First-principles data

| Compound | Symmetry | System | Theory | Remark | Result |
|---|---|---|---|---|---|
| α-quartz SiO2(10-10) with 7.6 vicinal silanols per nm² | - | F atom (in F5W; bonded to W; accepting an H bond from O; one of 5 alike) of the adsorbed product of the step O-H* + WF6 → O-WF5* + HF, coverage 0.76 per nm² | r2SCAN on r2SCAN+rVV10 geometries | the product may have lower forms | ground-state Bader charge of F -0.63 e; net Bader charge of the core-ionized fluorine atom, core-hole charge included 0.04 e; change in adsorbate Bader electron population from the ground state to the core-hole state (overestimates electron transfer) 0.17; range of initial-state F 1s core-level shifts among like atoms (max − min) 0.46 eV |
| fluorinated (1̄11) face of monoclinic-phase HfO₂ carrying 18.3 fluorine atoms per square nanometer | - | surface F atom (bonded to 2 Hf, and to Zr of the adsorbate; 0.4 Å below the adsorbate-free surface's top heavy atom; F-Hf 2.13 to 2.18 Å, F-adsorbate Zr 2.26 Å) beside intact adsorbed Zr(NMe2)4, adsorption density 0.76 nm⁻² | r2SCAN on r2SCAN+rVV10 geometries | the surface is metastable, as it has a lower form; a bond of the surface opens | ground-state Bader charge of F -0.77 e; net Bader charge of the core-ionized fluorine atom, core-hole charge included -0.04 e |
| beta-gallium oxide | - | (F_O + Li_Ga) complex, charge -1, on the O site with 3 Ga at 1.84 to 1.94 Å and the Ga site with 4 O at 1.84 to 1.87 Å, atom: F with 1 Li at 1.98 Å, 2 Ga at 2.01 Å and 1 O at 2.56 Å, part of the defect | r2SCAN | - | ground-state Bader charge of F -0.79 e |
| clean (111)-oriented Cu₂O surface | - | F atom (in C2F3O2; bonded to C; one of 3 alike) of reacted CF3COOH (split into C2F3O2 (on Cu) and H (on O)), adsorption density 0.81 nm⁻² | r2SCAN on r2SCAN+rVV10 geometries | another termination may be more stable; the surface is metastable, as it has a lower form; includes a rearrangement of the slab; other products may be lower | ground-state Bader charge of F -0.66 e |
| alpha-alumina | R3̄c | (F_O + Y_Al) complex, charge -1, atom: F with 1 Al at 1.72 Å and 1 Y at 2.14 Å, part of the defect | r2SCAN | - | ground-state Bader charge of F -0.91 e |
| titanium nitride | Fm3̄m | brittle cleavage along a (100) sheet of F solutes occupying N lattice sites, areal density of F 2.79 per nm² (1 every 4 planar primitive cells), neutral cell, cleaved between layers 2.12 Å apart with Ti and N outermost on each face, F on the surface after separation and relaxation | r2SCAN | - | partial charge on fluorine from Bader analysis -0.87 e; closest F-Ti contact 2.386 Å; z(F) − z(topmost host atom) 0.82 Å |
| hydrogen-passivated Si(110) surface with one H per outermost Si atom | - | F atom (bonded to Si of the surface; accepting an H bond from N) of reacted NF3 (split into F2HN (with H from the slab, with no bond to the surface) and F (on Si)), adsorption density 0.80 nm⁻² | r2SCAN on r2SCAN+rVV10 geometries | other products may be lower | ground-state Bader charge of F -0.87 e; net Bader charge of the core-ionized fluorine atom, core-hole charge included -0.07 e; change in adsorbate Bader electron population from the ground state to the core-hole state (overestimates electron transfer) 0.18 |
| zirconium | P6₃/mmc | diffusion of interstitial F, rate-limiting transition state for 3D diffusion, F adjacent to 4 Zr | r2SCAN | - | partial charge on fluorine from Bader analysis -0.90 e; F Bader volume 10.2 Å^3 |